Calculated properties

compound & space group & system & theory & remark & result \\
\hline
tetragonal SnGeS₄ & I4̄, #82 & +4.5% (100) biaxial strain, out-of-plane dimension fixed & HSE06 hybrid DFT & without LO-TO splitting & highest Γ-point phonon frequency 387 1/cm \\
MnNiCu2 & I-4m2 & - & r2SCAN meta-GGA & - & E_f -0.09 eV atom⁻¹ \\